Computed values

tetragonal TiTa3Co8 (space group P-4m2, tetragonal); PBEsol; net magnetization: 0.19 μ_B/atom
tetragonal Fe2PtNi9 (space group P4/mmm, tetragonal), +2% [100] uniaxial strain, lateral dimensions fixed; PBE; net magnetization: 0.97 μ_B/atom
MnPtPdNi (space group Pmmm), +5.4% shear strain between [001] and [100]; TPSS; net magnetization: 1.19 μ_B/atom
tetragonal Mg14CuCoO16 (space group P4/mmm, tetragonal); LDA; net magnetization: 0.01 μ_B/atom
monoclinic Na2MnFeF6 (space group C2/m, monoclinic); r²SCAN (remark: not the ground state); net magnetization: 0.90 μ_B/atom
rhombohedral CoMn3O7 (space group R-3, rhombohedral); PBE+U; net magnetization: 0.55 μ_B/atom
FeCoPd (space group Pmm2); PBEsol; net magnetization: 1.65 μ_B/atom
hexagonal VNbC2 (space group P-6m2, hexagonal); r²SCAN; net magnetization: 0.33 μ_B/atom